First-principles data

Calculations on gaseous MoO(acac)2 (name: bis(acetylacetonato)oxomolybdenum) with G0W0@ωB97X-D3(BJ)//ωB97X-D3(BJ) (remark: not checked against measurements) yield an electron binding energy of occupied level 19, numbered downward from the highest with degenerate levels taken together of 14.4 eV, an electron binding energy of occupied level 20, numbered downward from the highest with degenerate levels taken together of 14.8 eV, an electron binding energy of occupied level 21, numbered downward from the highest with degenerate levels taken together of 15.1 eV, an electron binding energy of occupied level 22, numbered downward from the highest with degenerate levels taken together of 15.4 eV, an electron binding energy of occupied level 23, numbered downward from the highest with degenerate levels taken together of 16.3 eV and an electron binding energy of occupied level 24, numbered downward from the highest with degenerate levels taken together of 16.6 eV.
With G0W0@ωB97X-D3(BJ)//ωB97X-D3(BJ), we obtain for gaseous SiMe2Ph (name: dimethyl(phenyl)silicon) (remark: not checked against measurements) an electron binding energy of occupied level 19, numbered downward from the highest with degenerate levels taken together of 23.4 eV and an electron binding energy of occupied level 20, numbered downward from the highest with degenerate levels taken together of 26.2 eV.
Calculations on gaseous Ru(acac)3 (name: tris(acetylacetonato)ruthenium) with G0W0@ωB97X-D3(BJ)//ωB97X-D3(BJ) (remark: not checked against measurements) yield an electron binding energy of occupied level 19, numbered downward from the highest with degenerate levels taken together of 13.0 eV, an electron binding energy of occupied level 20, numbered downward from the highest with degenerate levels taken together of 13.5 eV, an electron binding energy of occupied level 21, numbered downward from the highest with degenerate levels taken together of 13.7 eV, an electron binding energy of occupied level 22, numbered downward from the highest with degenerate levels taken together of 14.0 eV, an electron binding energy of occupied level 23, numbered downward from the highest with degenerate levels taken together of 14.1 eV and an electron binding energy of occupied level 24, numbered downward from the highest with degenerate levels taken together of 14.3 eV.